Crystal & Symmetry & Theory & net magnetic moment μ [μB per atom] \\
\hline
lanthanum orthovanadate (LaVO$_4$) & P6$_2$22 & GGA-PBE & 0.00 \\
NbBO$_4$ & I4$_1$/a & r2SCAN+rVV10 & 0.00 \\
BiCsS$_2$ & R$\bar{3}$m & r²SCAN & 0.00 \\
Au$_3$Yb$_7$ & P6$_3$mc & GGA-PBE & 0.00 \\
TlLiS$_2$ & R$\bar{3}$m & r2SCANh & 0.00 \\
ZnNiY$_2$Si$_2$ & Pmm2 & r²SCAN & 0.00 \\
calcium tungsten oxide (CaWO$_4$) & I4$_1$/amd & HSE & 0.00 \\
ZnCu$_2$Ti & Fm$\bar{3}$m & r²SCAN & 0.00 \\